DFT results

r2SCAN run on TaLiO3 (R3c, rhombohedral), LiNbO3-type structure, in compression along [2-1-10], other stresses relaxed finished: lowest normal-mode frequency of a small supercell at 14% compression strain (center-of-mass translations omitted, negative for an unstable mode) = 2.87 THz
ωB97M-V//ωB97X-D3(BJ) run on the gas-phase dissociative ionization e⁻ + nBuSH → nBu + SH⁺ + 2 e⁻, parent molecule: 1-butanethiol (remark: not checked against measurements) finished: 0 K thermochemical threshold energy = 13.54 eV
ωB97M-V//r2SCAN+rVV10 run on H2O on amorphous Ta2O5 with 4.7 OH/nm², coverage 0.79 per nm², intact (remark: not checked against measurements; one small patch, and a learned potential made the glass; the surface is metastable, as it has a lower form) finished: adsorption energy (negative if bound) = -0.81 eV
B2GP-PLYP-D3(BJ)//ωB97X-D3(BJ) run on electron-impact ion-pair formation from gas-phase RuO3F giving RuO3⁺ and F⁻ (remark: not checked against measurements; the double hybrid and the other functionals disagree; spin-contaminated) finished: 0 K thermochemical threshold energy = 11.97 eV
rev-vdW-DF2 run on AlH2(N(CH3)3) on Al3Ti(110), Al termination finished: d_min(Al–Ti), adsorbate Al to surface Ti = 2.63 Å, shortest aluminum-aluminum bond from adsorbate to surface = 2.65 Å, d_min(H–Al), adsorbate H to surface Al = 1.83 Å, internal Al-N bond length of the adsorbate = 2.09 Å, internal C-N bond length of the adsorbate = 1.49 Å, internal Al-H bond length of the adsorbate = 1.78 Å
PBEsol ΔSCF on r2SCAN+rVV10 geometries run on amorphous HfO2 with 6.7 OH groups/nm², O atom (bonded to C) of intact adsorbed CO, coverage 0.84 per nm² (remark: not checked against measurements; one small patch, and a learned potential made the glass; less sure, as electrons probably drifted into a level that the hole pulls down) finished: O 1s CLS vs. C-bonded O in gas-phase CO = -2.93 eV
ωB97M-V//ωB97X-D3(BJ) run on the gas-phase silylation Si(CH3)4 + SiH4 → CH3Si(CH3)2SiH3 + CH4 (remark: not checked against measurements) finished: enthalpy of reaction at 298 K = 10.8 kJ/mol, reaction free energy ΔG at 100 °C and 1 bar = 4.3 kJ/mol, reaction free energy ΔG at 200 °C and 1 bar = 2.9 kJ/mol, reaction free energy ΔG at 300 °C and 1 bar = 1.6 kJ/mol, reaction free energy ΔG at 400 °C and 1 bar = 0.4 kJ/mol
HSE06 (partly with r2SCAN force constants) + T-matrix and Boltzmann transport run on 2H-AlN, nitrogen-site chlorine (ClN), charge +2, no free-carrier scattering, 1e20 defects/cm³, averaged over directions (remark: the same calculation in r2SCAN missed its lab check on dopants that give free carriers; the defect's scattering is probably a little low) finished: κ_lat at room temperature with boundary scattering (L = 20 nm) = 26.6 W/(m·K), κ_lat at room temperature with boundary scattering (L = 100 nm) = 52.9 W/(m·K), κ_lat at room temperature with boundary scattering (L = 1000 nm) = 94.8 W/(m·K)
r2SCAN run on F dopant at the O site of amorphous In-Zn-O with cation ratio In:Zn = 1:2, at an O site originally bonded to Zn at 1.88 Å, Zn at 1.92 Å, Zn at 1.94 Å, Zn at 2.12 Å, Fermi level at the conduction band minimum, against ½F2 and ½O2 (remark: a learned potential made the glass; not checked against measurements; one site in one model) finished: formation energy of the defect in the +1 charge state = -1.53 eV
HSE06 on r2SCAN geometries run on amorphous In-Ga-Zn oxide (In:Ga:Zn = 1:3:6), In atom (neighbours O at 2.07, 2.13, 2.23, 2.25, 2.26 and 2.27 Å; nearest metal Ga at 3.06 Å; 4.51 Å from the defect) at an O vacancy (charge +1; the missing O was bonded to 1 Ga and 3 Zn; nearest metals Ga at 1.8 Å, Zn at 1.9 Å, Zn at 2.1 Å, Zn at 2.6 Å and Ga at 3.1 Å) (remark: a learned potential made the glass; this form is never the stable one in HSE06) finished: s-channel spin population in the atom's projector augmented-wave sphere = 0.004 electrons, p-electron spin moment of the atom within its PAW sphere = 0.003 electrons, d component of the site-projected spin magnetisation (PAW sphere) = 0.001 electrons
r2SCAN-D4//ωB97X-D3(BJ) run on the reactant complex of the gas-phase reaction HfCp2Cl2 + SiH3OH → Hf(OSiH3)Cp2Cl + HCl, singlet; second reactant: a molecular model of a lone silanol, in its smallest model; surface modeled: silica (remark: not checked against measurements) finished: enthalpy at 298 K with respect to the infinitely separated reactants = -27.4 kJ/mol
scalar-relativistic r2SCAN run on single gas-phase pair of neutral La and Ta atoms, lowest electronic state found, spin-unrestricted finished: spin-squared expectation value ⟨S²⟩ at 0.4 Å = 0.00, spin-squared expectation value ⟨S²⟩ at 0.45 Å = 0.00, spin-squared expectation value ⟨S²⟩ at 0.5 Å = 0.00, spin-squared expectation value ⟨S²⟩ at 0.6 Å = 0.00, spin-squared expectation value ⟨S²⟩ at 0.7 Å = 6.03, spin-squared expectation value ⟨S²⟩ at 0.8 Å = 0.00
rev-vdW-DF2//r2SCAN+rVV10 run on amorphous SiO2 with 4.1 OH/nm², reaction O-H* + HfCp(NMe2)3 → O-Hf(C5H5)(NMe2)2* + HNMe2 (HfCp(NMe2)3 = (cyclopentadienyl)tris(dimethylamido)hafnium) at a full inhibitor layer of pivalic acid (bound by tBuCOOH + OH* → C5H9O2* + H2O; 2.8 per nm²), less one molecule per cell,, 1.45 nm² cell (remark: not checked against measurements; an unconfirmed saddle; one patch of a glass that a learned potential made; the slab has a lower form) finished: ΔE_TS (vs. separated reactants) = -0.10 eV, reaction barrier from the adsorbed state = 0.82 eV, ΔE_TS, inhibited minus uninhibited surface, each at its best site = 1.36 eV
r2SCAN+rVV10 run on pristine W(110), WCl5 adsorbed on a full inhibitor layer of bis(dimethylamino)dimethylsilane (bound by SiMe2(NMe2)2 → SiC4H12N* + C2H6N*; 1.3 per nm²), less one molecule per cell,, 1.48 nm² cell (remark: not checked against measurements) finished: ΔE_ads for the molecularly adsorbed state (negative = stable) = -6.37 eV
HSE06 run on In-substituted wurtzite Al0.83Sc0.17N (4.17% cation-site substitution), stress-free, one quasi-random Al38Sc8In2N48 cell (remark: not checked against measurements) finished: lattice parameter a = 3.195 Å, c-axis lattice constant = 5.040 Å
r2SCAN+rVV10 run on hydroxyl-covered (0001) face of alpha-Al2O3 with 15.3 bridged OH groups/nm², band of the antisymmetric Mo-F stretch of F bonded to Mo (mixed with the bend of OH bonded to two Al; the higher in wavenumber of 2 such; one mode per cell) at the reacting site after the step O-H* + MoF6 → O-MoF5* + HF, 1.4 nm² cell (remark: not checked against measurements; the product may have lower forms; less sure, as it couples to atoms that were held) finished: I_IR per cell (E ⊥ surface) = 48 km/mol